First-principles data

When the Ca2MgO3 (11-20) surface (space group #164) (6.5 Å film) is calculated with r²SCAN, the surface energy is 1.6 J/m².